r2SCAN gives P on N's site next to a vacancy of N in wurtzite GaN [P63mc] (net spin 1 μB at charge +2 and 0 μB at charge +1) (remark: one charge is never the lowest (negative U); one charge would lose its carrier to a band; from an extrapolated curve; such values missed their lab check) a relaxation energy (charge +2, from the geometry of charge +1) of 0.55 eV and a Huang Rhys factor (charge +2, from the geometry of charge +1) of 22.

HSE06 gives Tc_Ti in tetragonal strontium titanate (total spin moment of 3 μB in the 0 charge state and 2 μB in the -1 charge state) (remark: depends on the cell's size; may include a distortion of the host itself; from an extrapolated curve; such values missed their lab check) a relaxation energy (charge -1, from the geometry of charge 0) of 0.59 eV and a Huang Rhys factor (charge -1, from the geometry of charge 0) of 13.

HSE06 predicts that C_O in HZO [Pc] (O site, CN = 2 Hf + 2 Zr, ⟨d⟩ = 2.19 Å, M = 0 μB (q = +4) and 1 μB (q = +3), metastable geometry for q = +4) (remark: it has rearranged away from the named sites; such values missed their lab check) has a relaxation energy (charge +4, from the geometry of charge +3) of 1.45 eV, a Huang Rhys factor (charge +4, from the geometry of charge +3) of 41, an effective phonon energy (charge +4, along the +4/+3 configuration coordinate) of 31 meV, a relaxation energy (charge +3, from the geometry of charge +4) of 1.49 eV, a Huang Rhys factor (charge +3, from the geometry of charge +4) of 37 and an effective phonon energy (charge +3, along the +4/+3 configuration coordinate) of 36 meV.

HISS gives B on C's site next to Mg on Si's site in 4H-SiC [P63mc] (on the quasi-cubic site of C and the quasi-cubic site of Si, net spin 1 μB at charge +2 and 2 μB at charge +1) (remark: it has rearranged away from the named sites; one charge is never the lowest (negative U); the same atoms are lower as another defect; such values missed their lab check) a relaxation energy (charge +2, from the geometry of charge +1) of 0.48 eV, a Huang Rhys factor (charge +2, from the geometry of charge +1) of 11, an effective phonon energy (charge +2, along the +2/+1 configuration coordinate) of 38 meV, a relaxation energy (charge +1, from the geometry of charge +2) of 0.54 eV, a Huang Rhys factor (charge +1, from the geometry of charge +2) of 12 and an effective phonon energy (charge +1, along the +2/+1 configuration coordinate) of 39 meV.

HSE06 gives the Sn_Hf–H_i center in monoclinic hafnium oxide [P21/c] (spin-polarized, total moment 1 μB at charge state 0 and 0 μB at charge state -1, not the lowest-energy structure but a metastable one at charge state 0) (remark: one charge is never the lowest (negative U); it has rearranged away from the named sites; such values missed their lab check) a relaxation energy (charge 0, from the geometry of charge -1) of 1.60 eV and a relaxation energy (charge -1, from the geometry of charge 0) of 1.91 eV.

HISS predicts that N_B in h-boron nitride [P63/mmc] (total spin moment of 0 μB in the 0 charge state and 1 μB in the -1 charge state) (remark: a lower electronic state was found; the same atoms are lower as another defect; such values missed their lab check) has a relaxation energy (charge 0, from the geometry of charge -1) of 2.84 eV.

r2SCAN gives Fe on Mg's site in MgO [Fm-3m] (net spin 4 μB at charge 0 and 3 μB at charge -1) (remark: such values missed their lab check) a relaxation energy (charge 0, from the geometry of charge -1) of 1.21 eV, a Huang Rhys factor (charge 0, from the geometry of charge -1) of 16, an effective phonon energy (charge 0, along the 0/-1 configuration coordinate) of 70 meV, an effective phonon energy (charge -1, along the 0/-1 configuration coordinate) of 68 meV and an emission width at 0 K (hole capture at charge -1) of 0.70 eV.

DD-RSH-CAM gives Sr on Ge's site in diamond-cubic Ge [Fd-3m] (remark: an unsure finite-size correction; not converged with the cell's size; a charge may not be stable; unreliable, as a larger cell changes the relaxation energy greatly; this method missed its lab check on levels) a relaxation energy (electron capture at charge -1) of 0.27 eV.

HISS gives C on O's site next to a vacancy of O in beta-Ga2O3 [C2/m] (on the O site with 3 Ga neighbours at a mean 1.91 Å and the O site with 4 Ga neighbours at a mean 2.01 Å, net spin 1 μB at charge +1 and 0 μB at charge 0, in a metastable form at charge +1) (remark: one charge is never the lowest (negative U); such values missed their lab check) a relaxation energy (charge +1, from the geometry of charge 0) of 1.37 eV, a Huang Rhys factor (charge +1, from the geometry of charge 0) of 40, an effective phonon energy (charge +1, along the +1/0 configuration coordinate) of 30 meV, a relaxation energy (charge 0, from the geometry of charge +1) of 1.54 eV, a Huang Rhys factor (charge 0, from the geometry of charge +1) of 39 and an effective phonon energy (charge 0, along the +1/0 configuration coordinate) of 35 meV.

r2SCAN gives V_Ge in alpha-quartz germanium dioxide (spin-polarized, total moment 0 μB at charge state 0 and 1 μB at charge state -1, not the lowest-energy structure but a metastable one at charge state -1) (remark: one charge is never the lowest (negative U); from an extrapolated curve; such values missed their lab check) a relaxation energy (charge -1, from the geometry of charge 0) of 1.52 eV and a Huang Rhys factor (charge -1, from the geometry of charge 0) of 82.

DD-r²SCAN predicts that a vacancy of In next to interstitial F in bixbyite In2O3 [Ia-3] (on the In site with 6 O neighbours at a mean 2.19 Å, net spin 2 μB at charge 0 and 1 μB at charge -1) (remark: the same atoms are lower as another defect; one charge is never the lowest (negative U); such values missed their lab check) has a relaxation energy (charge 0, from the geometry of charge -1) of 1.51 eV, a Huang Rhys factor (charge 0, from the geometry of charge -1) of 50, an effective phonon energy (charge 0, along the 0/-1 configuration coordinate) of 28 meV and an effective phonon energy (charge -1, along the 0/-1 configuration coordinate) of 33 meV.

DD-r²SCAN predicts that Mo_i in α-alumina [R-3c] (total spin moment of 1 μB in the +1 charge state and 0 μB in the 0 charge state) (remark: such values missed their lab check) has a relaxation energy (charge +1, from the geometry of charge 0) of 1.16 eV, a Huang Rhys factor (charge +1, from the geometry of charge 0) of 13, an effective phonon energy (charge +1, along the +1/0 configuration coordinate) of 80 meV, a relaxation energy (charge 0, from the geometry of charge +1) of 1.15 eV, a Huang Rhys factor (charge 0, from the geometry of charge +1) of 13 and an effective phonon energy (charge 0, along the +1/0 configuration coordinate) of 79 meV.

HISS gives Pt_C in cubic diamond (carbon) (spin-polarized, total moment 2 μB at charge state 0 and 3 μB at charge state -1, not the lowest-energy structure but a metastable one at charge state 0) (remark: such values missed their lab check) a relaxation energy (charge 0, from the geometry of charge -1) of 0.23 eV, a Huang Rhys factor (charge 0, from the geometry of charge -1) of 6.1, an effective phonon energy (charge 0, along the 0/-1 configuration coordinate) of 38 meV, a relaxation energy (charge -1, from the geometry of charge 0) of 0.21 eV, a Huang Rhys factor (charge -1, from the geometry of charge 0) of 6.0 and an effective phonon energy (charge -1, along the 0/-1 configuration coordinate) of 36 meV.

HISS predicts that the B_Si–Cu_i center in α-quartz silica [P3221] (spin-polarized, total moment 1 μB at charge state -1 and 0 μB at charge state -2, not the lowest-energy structure but a metastable one at charge state -2) (remark: one charge is never the lowest (negative U); such values missed their lab check) has a relaxation energy (charge -1, from the geometry of charge -2) of 1.56 eV, a Huang Rhys factor (charge -1, from the geometry of charge -2) of 36, an effective phonon energy (charge -1, along the -1/-2 configuration coordinate) of 37 meV, a relaxation energy (charge -2, from the geometry of charge -1) of 1.71 eV, a Huang Rhys factor (charge -2, from the geometry of charge -1) of 37 and an effective phonon energy (charge -2, along the -1/-2 configuration coordinate) of 41 meV.

HSE06 predicts that the C_N–V_Al center in wurtzite aluminum nitride [P63mc] (total spin moment of 0 μB in the +2 charge state and 1 μB in the +1 charge state) (remark: it has rearranged away from the named sites; the same atoms are lower as another defect; one charge is never the lowest (negative U); an unsure charge correction; such values missed their lab check) has a relaxation energy (charge +2, from the geometry of charge +1) of 1.18 eV, a Huang Rhys factor (charge +2, from the geometry of charge +1) of 15, an effective phonon energy (charge +2, along the +2/+1 configuration coordinate) of 72 meV, a relaxation energy (charge +1, from the geometry of charge +2) of 1.12 eV, a Huang Rhys factor (charge +1, from the geometry of charge +2) of 15 and an effective phonon energy (charge +1, along the +2/+1 configuration coordinate) of 68 meV.

HSE06 gives C on As's site next to a vacancy of Ga in zinc-blende GaAs [F-43m] (net spin 1 μB at charge -1 and 2 μB at charge -2, in a metastable form at charge -1) (remark: may be a broken-symmetry spin state; the pair isn't bound at some charges; from an extrapolated curve; such values missed their lab check) a relaxation energy (charge -1, from the geometry of charge -2) of 0.15 eV and a Huang Rhys factor (charge -1, from the geometry of charge -2) of 14.

HSE06 predicts that C on Si's site next to Ge on Si's site in β-Si3N4 [P63/m] (net spin 0 μB at charge 0 and 1 μB at charge -1, in a metastable form at charge 0) (remark: from an extrapolated curve; such values missed their lab check) has a relaxation energy (charge -1, from the geometry of charge 0) of 2.10 eV and a Huang Rhys factor (charge -1, from the geometry of charge 0) of 49.

HSE06 predicts that the B_Si–Pt_Si center in diamond cubic silicon (total spin moment of 0 μB in the +1 charge state and 1 μB in the 0 charge state) (remark: such values missed their lab check) has a relaxation energy (charge +1, from the geometry of charge 0) of 0.08 eV, a Huang Rhys factor (charge +1, from the geometry of charge 0) of 4.0, an effective phonon energy (charge +1, along the +1/0 configuration coordinate) of 19 meV, a relaxation energy (charge 0, from the geometry of charge +1) of 0.09 eV, a Huang Rhys factor (charge 0, from the geometry of charge +1) of 4.2 and an effective phonon energy (charge 0, along the +1/0 configuration coordinate) of 20 meV.

r2SCAN gives La_Ca in calcium fluoride [Fm-3m] (spin-polarized, total moment 1 μB at charge state 0 and 0 μB at charge state -1, not the lowest-energy structure but a metastable one at charge state 0) (remark: such values missed their lab check) a relaxation energy (charge 0, from the geometry of charge -1) of 1.20 eV, a Huang Rhys factor (charge 0, from the geometry of charge -1) of 28, an effective phonon energy (charge 0, along the 0/-1 configuration coordinate) of 35 meV, a relaxation energy (charge -1, from the geometry of charge 0) of 1.14 eV, a Huang Rhys factor (charge -1, from the geometry of charge 0) of 26 and an effective phonon energy (charge -1, along the 0/-1 configuration coordinate) of 35 meV.

HISS gives the N_O–H_i center in zincite (zinc oxide) (spin-polarized, total moment 1 μB at charge state +1 and 0 μB at charge state 0, not the lowest-energy structure but a metastable one at charge state 0) (remark: such values missed their lab check) a relaxation energy (charge +1, from the geometry of charge 0) of 0.93 eV and a relaxation energy (charge 0, from the geometry of charge +1) of 1.34 eV.

HSE06 predicts that C on O's site in monoclinic ZrO2 [P21/c] (on the O site with 3 Zr neighbours at a mean 2.09 Å, net spin 1 μB at charge +1 and 0 μB at charge 0, in a metastable form at charge 0) (remark: one charge is never the lowest (negative U); such values missed their lab check) has a relaxation energy (charge +1, from the geometry of charge 0) of 1.07 eV, a Huang Rhys factor (charge +1, from the geometry of charge 0) of 22, an effective phonon energy (charge +1, along the +1/0 configuration coordinate) of 43 meV, a relaxation energy (charge 0, from the geometry of charge +1) of 1.01 eV, a Huang Rhys factor (charge 0, from the geometry of charge +1) of 21 and an effective phonon energy (charge 0, along the +1/0 configuration coordinate) of 42 meV.

HISS gives the F_i–F_i center in IGZO [P2/m] (ordered cation arrangement, net magnetization 1 μB (q = -1), 0 μB (q = -2), local-minimum rather than ground-state structure for q = -2) (remark: one charge is never the lowest (negative U); such values missed their lab check) a relaxation energy (charge -1, from the geometry of charge -2) of 1.35 eV, a Huang Rhys factor (charge -1, from the geometry of charge -2) of 39, an effective phonon energy (charge -1, along the -1/-2 configuration coordinate) of 31 meV, a relaxation energy (charge -2, from the geometry of charge -1) of 1.47 eV, a Huang Rhys factor (charge -2, from the geometry of charge -1) of 39 and an effective phonon energy (charge -2, along the -1/-2 configuration coordinate) of 34 meV.